Computed values

According to r²SCAN, Ga4PdPt (P4/mmm) has a ⟨q_Bader⟩(Pd) of -0.99 e, a ⟨q_Bader⟩(Pt) of -1.37 e and a ⟨q_Bader⟩(Ga) of 0.59 e.

According to r²SCAN+rVV10, Ba2GeNSn (P2_1/m) has a G of 24.7 GPa, a Young modulus of 62.2 GPa, a ν of 0.26, a density of 5.54 g/cm^3, a K of 42.9 GPa and an AU of 0.37.

According to r²SCAN+rVV10, UH12C8O6 (P-1) has an electron occupation of the 6d subshell per uranium atom of 1.7, an occupied U 6d band centre relative to the VBM of -3.26 eV, an electron occupation of the 5f subshell per uranium atom of 2.6, an occupied U 5f band centre relative to the VBM of -1.44 eV, an electron occupation of the 1s subshell per hydrogen atom of 0.7 and an occupied H 1s band centre relative to the VBM of -3.47 eV.

According to r²SCAN, BaInSn6 (Amm2) has a main component Vzz of the EFG tensor at Ba of -2.69 ×10²¹ V/m², a quadrupole asymmetry parameter for barium of 0.27, a modulus of the barium nuclear quadrupole coupling e²Qq/h of 15.4 MHz, a maximum barium nuclear quadrupole resonance (NQR) frequency of 7.77 MHz, a main component Vzz of the EFG tensor at In of -4.44 ×10²¹ V/m² and a quadrupole asymmetry parameter for indium of 0.69.

According to r²SCAN, La2O6W (P2_12_12_1) has a me* of 9.30 m_0.

At the r²SCAN level, AlIrSc2 (P4/mmm) shows a scandium 3d density of states at the Fermi energy per eV per scandium atom of 0.42, an iridium 5d density of states at the Fermi energy per eV per iridium atom of 0.78 and an aluminum 3p density of states at the Fermi energy per eV per aluminum atom of 0.15.

According to r²SCAN, Na5O4Rh (C2/m) has a max. atomic-sphere spin moment ms of 1.12 Bohr magnetons.

At the r²SCAN level, Y5ScRh6 (Cmmm) shows a formation energy per atom of -0.9 eV per atom.

At the r²SCAN level, Cu2ScY (P4/mmm) shows an intraband plasma frequency of 4.79 eV, an rms electron group velocity at EF of 5.22 ×10⁵ m/s, an interconnect figure of merit ρλ of 11.6 ×10⁻¹⁶ Ω m², a minimum plasma frequency of 3.99 eV, a ħω_p (max) of 5.14 eV and an electrical resistivity times electron mean free path (ρ·λ) for transport along the best axis of 10.4 ×10⁻¹⁶ Ω m².

According to r²SCAN+U shifted to the HSE06 gap, Ra2MnNbO6 (I4/mmm) has an ordinary index no at 589 nm (E ⊥ c) of 2.34 and a RI at 589 nm (along c) of 2.17.

According to r²SCAN+rVV10, BrIr2La4 (R-3m) has a reflectance dip wavelength of 510 nm and a reflectivity at the bottom of the spectral dip of 24 %.

According to r²SCAN, PdSrZn (P6_3/mmc) has a L* value of 81, a CIELAB red-green coordinate a* of -5, a CIELAB b* of 5 and a C* of 7.

At the r²SCAN level, Ni2PdZn4 (I4/mmm) shows a nickel 3d density of states at the Fermi energy per eV per nickel atom of 0.52, a palladium 4d density of states at the Fermi energy per eV per palladium atom of 0.13 and a zinc 3d density of states at the Fermi energy per eV per zinc atom of 0.006.

According to r²SCAN, C3Nb2P3Ti4 (C2/c) has a titanium 3d density of states at the Fermi energy per eV per titanium atom of 0.52, a niobium 4d density of states at the Fermi energy per eV per niobium atom of 0.47, a carbon 2p density of states at the Fermi energy per eV per carbon atom of 0.066 and a phosphorus 3p density of states at the Fermi energy per eV per phosphorus atom of 0.13.

At the HSE level, Cr3O24P6W (P1) shows a maximum magnitude of the atomic-sphere moment μ(Cr) of 1.72 Bohr magnetons.

According to r²SCAN, GdCuTeS (P21/c) has a magnetic moment of 0.0 Bohr magnetons per atom.

At the r²SCAN+rVV10 level, Cs2I7Pb2Rb (I4/mmm) shows a nearest-neighbour bond length d(Pb–I) of 3.13 Å, a nearest-neighbour bond length d(Cs–I) of 3.77 Å and a nearest-neighbour bond length d(Rb–I) of 4.27 Å.

According to r²SCAN, Al3MoPd12 (P4/mmm) has a bulk resistivity times mean free path along the axis where the product is largest of 32.2 ×10⁻¹⁶ Ω m² and a spin polarization P of the electric current of 1 %.

At the r²SCAN+rVV10 level, In2K2Te3 (C2/m) shows an electron occupation of the 3p subshell per potassium atom of 6.0, an occupied K 3p band centre relative to the VBM of -14.05 eV, an electron occupation of the 5s subshell per indium atom of 1.2, an occupied In 5s band centre relative to the VBM of -5.47 eV, an electron occupation of the 5p subshell per indium atom of 1.8 and an electron occupation of the 5s subshell per tellurium atom of 1.7.

According to r²SCAN+rVV10, HoPr2Rb3Te6 (C2/m) has an a-axis hole effective mass of 0.40 m_0, a b-axis hole effective mass of 0.40 m_0 and a hole effective mass perpendicular to the ab plane of 2.4 m_0.

According to r²SCAN, Ir2SiTa (Cmcm) has an optical reflectivity R at 450 nm of 51 %, an optical reflectivity R at 550 nm of 53 %, an optical reflectivity R at 633 nm of 55 % and an optical reflectivity R at 650 nm of 55 %.

According to r²SCAN+rVV10, GdIS (Pmmn) has a C44 of 7.6 GPa, a C55 of 12.4 GPa and a C66 of 20.1 GPa.

According to r²SCAN+SOC, ordered CsSr0.5Ca0.5As (P-4m2) has a hole-band spin splitting of 6 meV, a spin-splitting coefficient αVB of 0.06 eV Å and a magnitude of the conduction-band spin splitting of 0.00 meV.

At the r²SCAN level, Sc2SnY (Cmcm) shows an AFM–PM transition temperature TN of 84 K, a MFA critical temperature Tc of 179 K, a Weiss constant θ of 42 K, a bandwidth of the spin-wave dispersion of 180 meV, a maximum spin-wave velocity of 34 km/s and a slowest spin-wave velocity vsw of 4.1 km/s.

According to r²SCAN+U, vanadyl molybdate (Cm) has a main component Vzz of the EFG tensor at V of 4.16 ×10²¹ V/m², a quadrupole asymmetry parameter for vanadium of 0.83, a modulus of the vanadium nuclear quadrupole coupling e²Qq/h of 5.23 MHz, a maximum vanadium nuclear quadrupole resonance (NQR) frequency of 1.04 MHz, a main component Vzz of the EFG tensor at Mo of 9.90 ×10²¹ V/m² and a quadrupole asymmetry parameter for molybdenum of 0.87.

At the HSE level, BiF5Zn (P2_1/c) shows a computed direct band gap of 6.11 eV, a bandgap calculated with spin–orbit coupling (SOC) of 5.48 eV and a computed spin-orbit-corrected direct band-gap energy of 5.65 eV.

At the r²SCAN level, SrCuGe2 (Cmcm) shows a L* value of 72, a CIELAB red-green coordinate a* of 2, a CIELAB b* of 2 and a C* of 3.

According to r²SCAN, C3In3Mo2Zr4 (C2/c) has a bulk resistivity times mean free path along the axis where the product is largest of 54.6 ×10⁻¹⁶ Ω m².

According to r²SCAN, the 99Ru Mössbauer parameters of RuSn2Y6 (P-62m) has a ruthenium isomer shift referenced to metallic ruthenium of 0.14 mm/s, an electric quadrupole interaction parameter eQV_zz for ruthenium of 0.52 mm/s, a main component Vzz of the EFG tensor at Ru of 6.68 ×10²¹ V/m² and a quadrupole asymmetry parameter for ruthenium of 0.00.

When WSe2 (2H, P63/mmc) is measured, the refractive index is 4.35 (single crystal, in the basal plane, 298 K, long-wavelength limit, interference fringes). When WSe2 (P63/mmc) is measured, the refractive index is 4.5. According to r²SCAN shifted to the HSE06 gap+SOC, tungsten diselenide (P-6m2) has an ordinary index no at 589 nm (E ⊥ c) of 4.43 and a RI at 589 nm (along c) of 3.20.

According to r²SCAN+rVV10, C16H14O2S (P-1) has a me* of 9.90 m_0.

According to r²SCAN, Be5Rh3 (Cmmm) has a real part of the dielectric constant at a wavelength of 633 nm of -0.75 and an imaginary dielectric function ε2(633 nm) of 22.